{"formula": "Al-site-doped AlSb (F-43m) with 2.7×10²⁰ Zn atoms per cm³ (1.56% of that sublattice)", "case": "neutral dopants periodically arranged on sites of -43m symmetry, undoped lattice constants from r2SCAN+rVV10", "xc": "r2SCAN", "remark": "not checked against measurements", "mean bond distance between the zinc atom and its first neighbours [Å]": 2.625, "Zn offset from the regular lattice position [Å]": 0.00, "average first-shell distance around the replaced atom in the undoped lattice [Å]": 2.667}
{"formula": "GaSb (F-43m) with Zn on 6.25% of the Ga sites (1.1×10²¹ cm⁻³)", "case": "periodic array of neutral dopants, at the undoped r2SCAN+rVV10 lattice, site symmetry -43m", "xc": "r2SCAN", "remark": "not checked against measurements", "mean bond distance between the zinc atom and its first neighbours [Å]": 2.606, "Zn offset from the regular lattice position [Å]": 0.00, "average first-shell distance around the replaced atom in the undoped lattice [Å]": 2.643}